First-principles data

Task: estimate the rev-vdW-DF2 result for the reaction Rh(acac)(cod)* + H* → Rh(cod)* + Hacac* on Rh(111) precovered with 5.1 H per nm² (1.57 nm² cell, Hacac: acetylacetone (enol), acac: acetylacetonate, cod: 1,5-cyclooctadiene) (remark: a lower path, on which other bonds change too, may exist).
Answer: Rh-O distance in the transition state (breaking bond) 2.40 Å, O-H distance in the transition state (forming bond) 1.34 Å, magnitude of the transition state's imaginary frequency (rigid slab) 1139 cm-1, net Bader charge on the adsorbate in the transition state -0.02 e and zero-point correction to the forward barrier -0.10 eV